Compound  Space group  Functional  Mean atomic volume [Å³/atom]
LaNaO12Sr2Ti4  P-42m, no. 111  revPBE+U  12.3